Y2MoO6 (P2/c, no. 13)
functional: r2SCAN+U
ΔH_f: -3.17 eV/atom

Mg6Pt5H7 (C2/m, no. 12)
functional: r²SCAN
G: 44 GPa
Young's modulus E: 116 GPa